Task: estimate the r²SCAN result for a Co atom occupying a Hg lattice site (Co_Hg) in beta-mercury sulfide (1 of 16 replaced).
Answer: net spin moment of the cell 2.926 μB and largest spin moment on one atom 2.386 μB

Q: What does PBEsol give for a C atom occupying a N lattice site (C_N) (site 2 of 6) in monoclinic Al2N3Sc (space group No. 8) (5.56% C doping)?
A: The net spin moment of the cell is 0.999 μB and the largest spin moment on one atom is 0.278 μB.

Task: estimate the rVV10 result for a neutral Se-on-Sb antisite (site 1 of 2) in Sb2SnSe5 (space group P1) (32-atom cell, from the pure elements) (remark: doubtful).
Answer: formation energy 1.0 eV

Q: What does r²SCAN give for a Cd atom occupying an In lattice site (Cd_In) in inverse perovskite InLa3O (1 of 8 replaced)?
A: The substitution energy is 0.8 eV.

Q: What does WC give for scheelite-type BaWO4 (space group I41/a)?
A: The computed band gap is 4.6 eV.

Q: What does WC give for the (110) facet of cubic AgAl2Co (space group No. 225) (4.2 Å slab)?
A: The work function is 4.1 eV.

Q: What does r²SCAN give for a (100)-oriented slab of InPt2Ti2 (slab thickness of about 7 Å, surface indexed in the ordered cell)?
A: The density of states within about 0.2 eV of the Fermi level is 0.939 states/eV per atom.

Task: estimate the HSE12 result for the (11-20) surface of Hf3N4 (space group R-3m) (8.5 Å film).
Answer: ionization energy 3.9 eV

Task: estimate the vdW-DF-cx result for monoclinic AgPdS4 (space group No. 13).
Answer: density of states within about 0.4 eV of the Fermi level 0.516 states/eV per atom

Q: What does PBEsol give for a Rb atom occupying a Cs lattice site (Rb_Cs) (5-fold site) in triclinic Cs3MnO3 (space group No. 1) (1 of 12 replaced) (remark: doubtful: it includes the strain energy of another functional's geometry)?
A: The substitution energy is 0.0 eV.

Task: estimate the r²SCAN result for a neutral Zr vacancy (V_Zr) in tetragonal Ir2LaZr2 (space group No. 139) (25-site supercell).
Answer: density of states within about 0.4 eV of the Fermi level 0.802 states/eV per atom

Task: estimate the GAM result for the (100) surface of RuB2 (space group Pmmn) (5.7 Å film).
Answer: work function 4.9 eV